DFT-r2SCAN predicts that stannite-type Cu2HgGeS4 ((001) in-plane biaxial strain of -2%) has an ε⊥ (normal to the (001) plane) of 2.653 %.
DFT-PBE gives CoAgCu6 in P4/mmm (-2% biaxial strain in the (001) plane) (remark: doubtful) an ε⊥ (normal to the (001) plane) of 2.817 %.
DFT-PBEsol predicts that niobium monophosphide in I4_1md, tetragonal ((001) in-plane biaxial strain of -0.8%) has an ε⊥ (normal to the (001) plane) of 0.845 %.
DFT-r2SCAN gives O4 Ti1 W1 in I-4m2, tetragonal ((001) in-plane biaxial strain of -1.5%) an ε⊥ (normal to the (001) plane) of 0.628 %.
DFT-PBEsol gives Ca2CoAg in P4/mmm (-1% biaxial strain in the (001) plane) an ε⊥ (normal to the (001) plane) of 1.221 %.
DFT-PBE predicts that dicobalt boride in I4/mcm, tetragonal ((001) in-plane biaxial strain of +3%) has an ε⊥ (normal to the (001) plane) of -3.384 %.
DFT-r2SCAN gives O6 Ru1 Sr2 Zr1 in I4/m, tetragonal ((001) in-plane biaxial strain of -1.5%) an ε⊥ (normal to the (001) plane) of 1.019 %.
DFT-PBE gives Co2 Fe2 Ni1 Pt1 in P4mm, tetragonal ((001) in-plane biaxial strain of -2.4%) an ε⊥ (normal to the (001) plane) of 3.973 %.
DFT-PBEsol gives C4 Cd1 N4 S4 Zn1 in I-4, tetragonal ((001) in-plane biaxial strain of -1.2%) an ε⊥ (normal to the (001) plane) of 2.260 %.
DFT-r2SCAN predicts that Al2 Ir1 Rh1 in P4/mmm, tetragonal ((001) in-plane biaxial strain of +1%) has an ε⊥ (normal to the (001) plane) of -0.787 %.
DFT-PBE gives ZrTiNbN3 in I4mm (-0.5% biaxial strain in the (001) plane) an ε⊥ (normal to the (001) plane) of 0.238 %.
DFT-PBEsol predicts that C2 Co3 Fe3 Zn2 in P4mm, tetragonal ((001) in-plane biaxial strain of +2%) has an ε⊥ (normal to the (001) plane) of -0.947 %.
DFT-r2SCAN predicts that SrCu2Sb2 in P4/nmm (-0.5% biaxial strain in the (001) plane) has an ε⊥ (normal to the (001) plane) of 0.494 %.
DFT-PBEsol predicts that HfTiO4 in P-421m (-1.2% biaxial strain in the (001) plane) has an ε⊥ (normal to the (001) plane) of 0.788 %.
DFT-r2SCAN gives Co1 Ni4 Si10 in I4/m, tetragonal ((001) in-plane biaxial strain of +2%) an ε⊥ (normal to the (001) plane) of -2.283 %.
DFT-PBE gives TaNbRu2 in P4/mmm (-1.2% biaxial strain in the (001) plane) an ε⊥ (normal to the (001) plane) of 1.481 %.